Simulation summary

crystal  symmetry  case  functional  mean atomic volume [Å3/atom]
Rh2LaSi2N  I4/mmm, tetragonal  (100) plane strained biaxially by +4.5%  r2SCAN+SOC  16.5